With mBEEF, we obtain for orthorhombic Bi2 O1 S2 (Ibam, orthorhombic) an average volume per atom of 22 Å³ per atom.
With r2SCAN, we obtain for tetragonal Co1 La1 P1 (I4$_1$md, tetragonal) an average volume per atom of 19 Å³ per atom.
Calculations on LaCuGe (P-6m2) with mBEEF yield an average volume per atom of 22 Å³ per atom.
Calculations on rhombohedral ordered ZnS$_{0.5}$Te$_{0.5}$ (R3m, rhombohedral) with PET-OMAD-S+D3(BJ) (machine-learned potential) yield an average volume per atom of 23 Å³ per atom.
With GFN1-xTB (tight binding), we obtain for cubic B1 In3 N4 (P$\bar{4}$3m, cubic) an average volume per atom of 14 Å³ per atom.
With HSE06, we obtain for monoclinic As2 Pt1 Sr1 (P2/m, monoclinic) an average volume per atom of 24 Å³ per atom.
Calculations on monoclinic Br2 Co1 F2 K2 (C2/m, monoclinic) with PBEsol yield an average volume per atom of 22 Å³ per atom.
Calculations on trigonal Ca1 F6 La1 Na1 (P3, trigonal) with vdW-DF3-opt1 yield an average volume per atom of 13 Å³ per atom.